{"formula": "HgSrCs2F6", "sg": "Fm-3m", "xc": "r²SCAN", "number of 5p electrons per cesium atom in filled states": 6.0, "occupied Cs 5p band center relative to the valence band maximum [eV]": -5.80, "number of 5d electrons per mercury atom in filled states": 9.9, "occupied Hg 5d band center relative to the valence band maximum [eV]": -3.51, "number of 2p electrons per fluorine atom in filled states": 5.8, "occupied F 2p band center relative to the valence band maximum [eV]": -1.84}
{"formula": "Sn5Sb4Te", "sg": "Immm", "xc": "r2SCAN+rVV10", "number of 5s electrons per tin atom in filled states": 1.6, "occupied Sn 5s band center relative to the Fermi level [eV]": -6.84, "number of 5p electrons per tin atom in filled states": 2.3, "number of 5s electrons per antimony atom in filled states": 1.7, "occupied Sb 5s band center relative to the Fermi level [eV]": -9.21, "number of 5p electrons per antimony atom in filled states": 3.3}
{"formula": "IrMnLaSi2", "sg": "I-4m2", "xc": "r²SCAN", "number of 5d electrons per iridium atom in filled states": 8.1, "occupied Ir 5d band center relative to the Fermi level [eV]": -3.40, "number of 3p electrons per silicon atom in filled states": 3.0, "occupied Si 3p band center relative to the Fermi level [eV]": -3.63}
{"formula": "Ga4Pd5Sr2", "sg": "Fmmm", "xc": "r²SCAN", "number of 4d electrons per palladium atom in filled states": 9.4, "occupied Pd 4d band center relative to the Fermi level [eV]": -3.41, "number of 4s electrons per gallium atom in filled states": 1.3, "occupied Ga 4s band center relative to the Fermi level [eV]": -6.62, "number of 4p electrons per gallium atom in filled states": 2.3, "occupied Ga 4p band center relative to the Fermi level [eV]": -2.93}
{"formula": "InPtPdLa", "sg": "P-6m2", "xc": "r²SCAN", "number of 5d electrons per platinum atom in filled states": 9.0, "occupied Pt 5d band center relative to the Fermi level [eV]": -3.22, "number of 5s electrons per indium atom in filled states": 1.2, "occupied In 5s band center relative to the Fermi level [eV]": -6.12, "number of 5p electrons per indium atom in filled states": 2.0, "occupied In 5p band center relative to the Fermi level [eV]": -2.99}
{"formula": "AlGaPt2Ti2Li2", "sg": "P-4m2", "xc": "r²SCAN", "number of 4p electrons per gallium atom in filled states": 2.9, "occupied Ga 4p band center relative to the valence band maximum [eV]": -2.55, "number of 3p electrons per aluminum atom in filled states": 2.8, "occupied Al 3p band center relative to the valence band maximum [eV]": -2.52}
{"formula": "SnIn2MnCl6", "sg": "R-3", "xc": "r2SCAN+U+rVV10", "number of 3d electrons per manganese atom in filled states": 5.2, "occupied Mn 3d band center relative to the valence band maximum [eV]": -3.36, "number of 5s electrons per indium atom in filled states": 2.0, "occupied In 5s band center relative to the valence band maximum [eV]": -2.11, "number of 5p electrons per indium atom in filled states": 0.7, "number of 5s electrons per tin atom in filled states": 1.9}
{"formula": "Ta2MnO6", "sg": "P-31m", "xc": "r2SCAN+U", "number of 3d electrons per manganese atom in filled states": 5.1, "occupied Mn 3d band center relative to the valence band maximum [eV]": -1.96, "number of 5d electrons per tantalum atom in filled states": 2.3, "occupied Ta 5d band center relative to the valence band maximum [eV]": -4.55, "number of 2p electrons per oxygen atom in filled states": 4.9, "occupied O 2p band center relative to the valence band maximum [eV]": -3.22}